| crystal | system | functional | remark | reaction energy with the products still adsorbed, referenced to the separated reactants [eV] | overall energy change of reaction from isolated reactants to isolated products [eV] |
|---|---|---|---|---|---|
| amorphous HfO2 with 6.7 OH per nm² | reaction [C4H12NSi]* + Ru(tmm)(CO)3 → [C4H12NSi]Ru(tmm)(CO)2* + CO (Ru(tmm)(CO)3 = tricarbonyl(trimethylenemethane)ruthenium) at a full inhibitor layer of bis(dimethylamino)dimethylsilane (bound by SiMe2(NMe2)2 + H* → SiC4H12N* + C2H7N; 1.7 per nm²), 1.19 nm² cell | ωB97M-V//r²SCAN+rVV10 | not checked against measurements; one patch of a glass that a learned potential made | 0.71 | 0.72 |